First-principles data

- transformation of HF plus GeF(OH)<sub>2</sub>(OSiH<sub>3</sub>) into SiH<sub>3</sub>(OH) plus GeF<sub>2</sub>(OH)<sub>2</sub> under aqueous conditions, 1 molar in pure water, molecules treated as undissociated, explicit solvent omitted: ωB97M-V/SMD//B3LYP-D4 (remark: checked against only a few measurements; the continuum hydrates HF too weakly) ΔG of reaction (25 °C) -17.1 kJ/mol, electronic energy change of the reaction -13.1 kJ/mol
- transformation of HCl plus Ge(OH)<sub>3</sub>(OGeF<sub>3</sub>) into GeF<sub>3</sub>Cl plus Ge(OH)<sub>4</sub> under aqueous conditions, 1 molar in pure water, molecules treated as undissociated, explicit solvent omitted: ωB97M-V/SMD//B3LYP-D4 (remark: checked against only a few measurements) ΔG of reaction (25 °C) -21.3 kJ/mol, electronic energy change of the reaction -16.1 kJ/mol